DFT results

Within HSE06, a Si dangling bond (backed by two O and one Si) with added NH2 near the interface of SiO2 on Si(001) (model 2) (0.9 Å into the amorphous SiO2 from interface 1) (remark: one site in one model; shallow levels aren't counted; a lower structure may be missing; its depth differs with its charge) is found to have a stable charge state throughout the Si band gap of 0.00 e.

Within RPBE//rev-vdW-DF2, the reaction Pt(cod)* → Pt* + cod* on Pt(111) (cod: 1,5-cyclooctadiene) (remark: this method puts whole depositions too far uphill) is found to have a reaction energy with each species adsorbed separately of 1.89 eV.

The Ge<sub>La</sub>–O<sub>i</sub> complex in hexagonal La<sub>2</sub>O<sub>3</sub> (charge +2, spin 1/2, about C1 symmetry, nucleus: O with 4 La at 2.35 to 2.41 Å and 1 O at 2.57 Å, 2.57 Å from the atom with the most spin) was studied in r²SCAN on HSE06 geometries (remark: in a test radical the isotropic part was over 25% off the all-electron value), where its isotropic hyperfine parameter a for ¹⁷O equals -10.5 MHz and its anisotropic ¹⁷O hyperfine coupling constant b (A∥ = a + 2b) equals -9.54 MHz.

Within r2SCAN, a Zn atom (neighbours O at 1.90, 1.92 and 2.00 Å; H at 1.69 Å; nearest metal Zn at 2.77 Å; 1.69 Å from the defect) at interstitial H (charge -1; as H on metal; nearest metals Zn at 1.7 Å, Ga at 1.8 Å, Zn at 2.2 Å, Zn at 3.0 Å and Zn at 3.1 Å) in amorphous Ga-Zn mixed oxide with a molar Ga-to-Zn ratio of 1:5 (remark: such values missed their lab check; a learned potential made the glass; usually not the lowest form at this charge) is found to have a ⁶⁷Zn NQCC (C_Q) of 18.3 MHz and a quadrupolar asymmetry parameter η<sub>Q</sub> of 0.62.